Computed values

1. MgAsS₃ (C2/m, no. 12), at 300 K: r2SCAN+rVV10 single-grain lattice thermal conductivity κl (a axis, 100 nm grain) 5.8 W m⁻¹ K⁻¹, κL along b in a single 100 nm grain 5.5 W m⁻¹ K⁻¹, κL ∥ c (within one 100 nm grain) 1.5 W m⁻¹ K⁻¹
2. calcium nitride bromide (Ca₂NBr) (R3̄m, no. 166): DFT-r2SCAN vibrational contribution to the free energy at 50 K 41 meV atom⁻¹, vibrational contribution to the free energy at 100 K 38 meV atom⁻¹, vibrational contribution to the free energy at 200 K 23 meV atom⁻¹, vibrational contribution to the free energy at 298 K -2 meV atom⁻¹, vibrational contribution to the free energy at 600 K -118 meV atom⁻¹, vibrational contribution to the free energy at 1000 K -331 meV atom⁻¹
3. O'3-sodium manganese dioxide: r2SCAN+U energy above the hull (EAH) 0.0 meV atom⁻¹, density ρ 4.23 g/cm^3 [lab value: NaMnO2 (β, Pmmn): density 4.2 g/cm³]
4. BaZn₃V₂O₈(OH)₂ (R3̄m, no. 166): DFT-r2SCAN (remark: has imaginary modes) high-frequency relative permittivity 3.79, optical refractive index 1.95, optical anisotropy Δn 0.015, reflectance R (hν < Eg) 0.103, electronic polarizability αe 24.6 Å³ per formula unit, frequency of the highest polar LO mode 3123 cm^-1
5. YCu₂O₄ (C2/c, no. 15): DFT-r2SCAN rms displacement u_rms of O along [100] at T = 298 K 0.078 Å, r.m.s. amplitude of vibration of oxygen parallel to the b axis at 298 K 0.066 Å, rms displacement of O along c at 298 K 0.077 Å
6. Cu₂ZrSe₃ (C2/m, no. 12): r2SCAN + SOC (remark: The undoped crystal's own electrons and holes change the coefficient by 10 μV/K or more up to 10¹⁸ per cm³ at 600 K and up to 10¹⁹ at 900 K, and the second set's often at heavier doping and lower temperature too. Those values, of which some even have their sign reversed, hang on the gap, and on giving electrons and holes the same relaxation time. r2SCAN usually makes a gap too narrow. HSE06 gives these bands a gap of 1.01 eV) ratio of electrical conductivity to relaxation time at 300 K without doping 7.3e-05 ×10¹⁸ per Ω m s, ratio of electrical conductivity to relaxation time at 600 K without doping 0.034 ×10¹⁸ per Ω m s, ratio of electrical conductivity to relaxation time at 900 K without doping 0.36 ×10¹⁸ per Ω m s
7. Nd₃TaO₇ (C222₁, no. 20): DFT-r2SCAN (remark: signs depend on the cell's orientation) electro-optical coefficient r41 0.59 pm/V, electro-optical coefficient r63 -0.21 pm/V, electro-optical coefficient r52 0.12 pm/V
8. CaZnSi₂N₄ (I4̄, no. 82): DFT-r2SCAN average vibrational frequency of the calcium atoms 248 cm^-1, average vibrational frequency of the zinc atoms 153 cm^-1, average vibrational frequency of the silicon atoms 523 cm^-1, average vibrational frequency of the nitrogen atoms 597 cm^-1
9. BGO (bismuth germanate): DFT-r2SCAN mean on-site interatomic force constant (IFC) for Bi 216 N/m, mean on-site interatomic force constant (IFC) for Ge 565 N/m, mean on-site interatomic force constant (IFC) for O 223 N/m
10. MgZnMoO₄ (Imma, no. 74): r2SCAN+U (remark: has imaginary modes; without LO-TO splitting) highest optical phonon frequency at Γ 694 cm^-1
11. NaCuO (I4/mmm, no. 139): r2SCAN + SOC (remark: The holes are so heavy that they may hop rather than move in bands, which the calculation assumes) 900 K thermoelectric power (TEP) without doping -847 μV/K
12. AgMnCr4S8 (F-43m): DFT-r2SCAN root-mean-square displacement of Ag along one axis at 0 K 0.043 Å, root-mean-square displacement of Mn along one axis at 0 K 0.046 Å, root-mean-square displacement of Cr along one axis at 0 K 0.044 Å, root-mean-square displacement of S along one axis at 0 K 0.049 Å
13. Pt₂GaCrO₈ (Cmmm, no. 65): DFT-r2SCAN magnetization M 0.1 μ_B/atom
14. Rb₂SeCl₆ (Fm3̄m, no. 225), p-type transport: HSE06 + SOC Seebeck coefficient α for a doping density of 1e+18/cm³ at 900 K 778 μV/K, Seebeck coefficient α for a doping density of 1e+19/cm³ at 900 K 580 μV/K, Seebeck coefficient α for a doping density of 1e+20/cm³ at 900 K 381 μV/K, Seebeck coefficient α for a doping density of 1e+21/cm³ at 900 K 177 μV/K
15. TiO(SO₄)·H₂O (P2₁2₁2₁, no. 19): DFT-r2SCAN high-frequency edge of the phonon DOS 3601 cm^-1, highest long-wavelength LO phonon frequency ωLO 3593 cm^-1, first moment of the normalized phonon density of states 719 cm^-1, equivalent Debye temperature for the first phonon frequency moment 1380 K, max. phononic bandgap width 1833 cm^-1, E_ZPE 133.8 meV atom⁻¹
16. CaP6N12H4 (Cmce): DFT-r2SCAN volume 10 Å³/atom
17. SrAlGeF (P4/nmm, no. 129): HSE06 + SOC intrinsic carrier conc. (T = 300 K) 5.1e+19 cm^-3, intrinsic carrier conc. (T = 600 K) 9.5e+19 cm^-3, intrinsic carrier conc. (T = 900 K) 1.4e+20 cm^-3
18. MgB₂C₂ (Pnnm, no. 58): r2SCAN + SOC 900 K thermoelectric power (TEP) without doping -203 μV/K
19. Er2MgGe2 (P4/mbm): DFT-r2SCAN superconducting transition temperature for μ* = 0.10 without 4f moments 0.00 K, superconducting transition temperature for μ* = 0.16 without 4f moments 0.00 K
20. Ca₂MnGaS₅ (Cmc2₁, no. 36), at 600 K: DFT-r2SCAN median mean free path (MFP) of heat-conducting phonons 4.5 nm, median speed of heat-carrying phonons 2.1 km s⁻¹, κ-weighted median phonon relaxation time 2.1 ps
21. CaMg₂P₂ (P3̄m1, no. 164), at 300 K: DFT-r2SCAN κL 8.3 W m⁻¹ K⁻¹, lattice thermal conductivity without isotope scattering 8.5 W m⁻¹ K⁻¹, lattice thermal conductivity of a polycrystal with 100 nm grains 5.7 W m⁻¹ K⁻¹, lattice thermal diffusivity 4.8 mm²/s, volumetric specific heat at constant volume 1.72 MJ/(m³ K), anharmonic phonon linewidth as a percentage of phonon frequency (weighted by heat capacity) 1.1
22. LiHgPO₄ (P4̄2₁m, no. 113): r2SCAN+rVV10 average vibrational frequency of the lithium atoms 426 cm^-1, average vibrational frequency of the mercury atoms 92 cm^-1, average vibrational frequency of the phosphorus atoms 626 cm^-1, average vibrational frequency of the oxygen atoms 491 cm^-1
23. chalcopyrite silver gallium selenide (I4̄2d, no. 122): r2SCAN+rVV10 vibrational contribution to the free energy at 50 K 24 meV atom⁻¹, vibrational contribution to the free energy at 100 K 18 meV atom⁻¹, vibrational contribution to the free energy at 200 K -8 meV atom⁻¹, vibrational contribution to the free energy at 298 K -45 meV atom⁻¹, vibrational contribution to the free energy at 600 K -203 meV atom⁻¹, vibrational contribution to the free energy at 1000 K -471 meV atom⁻¹
24. Ag₂MgSiTe₄ (I4̄2m, no. 121), n-type carriers: r2SCAN + SOC (remark: The undoped crystal's own electrons and holes change the coefficient by 10 μV/K or more up to 10¹⁸ per cm³ at 900 K, and the second set's often at heavier doping and lower temperature too. Those values hang on the gap, and on giving electrons and holes the same relaxation time. r2SCAN usually makes a gap too narrow. HSE06 gives these bands a gap of 1.22 eV) maximum PF/τ at 300 K with a Seebeck coefficient of at least 100 μV/K in magnitude 5.5 ×10¹⁰ W/(m K² s)